DFT results

rVV10 predicts that C2H6N10O2 (space group P-1) (at p = 1.5 GPa) (remark: doubtful: two programs disagree under rVV10) has a hole effective mass (harmonic mean over directions) of 2.994 mₑ. DFT-r2SCAN predicts that CsRb3Cd4O2S4 (space group P1) (on the lattice of CsRb3Cd4O2Se4) has a hole effective mass (harmonic mean over directions) of 0.980 mₑ. DFT-r2SCAN predicts that Na2PtS2 (space group Immm) (-1.6% axial strain in the [010] direction) has a hole effective mass (harmonic mean over directions) of 1.121 mₑ, a strain energy per atom of 1.447 meV/atom and a uniaxial stress σ (positive in tension) of -1.410 GPa. BLYP gives Zn4Sn2S3Se3 (space group Cm) (remark: doubtful) a hole effective mass (harmonic mean over directions) of 1.433 mₑ. optB88-vdW gives K6H4ClF (space group C2/m) (remark: doubtful) a hole effective mass (harmonic mean over directions) of 3.266 mₑ. DFT-r2SCAN gives a sheet of Sn2SeTe (+1% biaxial strain in its plane) a hole effective mass (harmonic mean over directions) of 0.277 mₑ, a strain energy per atom of 1.325 meV/atom and an average in-plane stress σ2D (+ tensile, − compressive) of 0.420 N/m. GLLB-SC predicts that C4H8N2O4 (space group C2/m) (+2.4% shear strain between [100] and [010]) (remark: doubtful) has a hole effective mass (harmonic mean over directions) of 7.533 mₑ. DFT-r2SCAN gives ilmenite-type ZnGeO3 (space group R-3) (+0.75% shear strain between [0001] and [1-100]) (remark: doubtful) a hole effective mass (harmonic mean over directions) of 2.142 mₑ.